Within HSE06, Ru2O3F3 [R-3] is found to have a calculated Eg of 1.11 eV.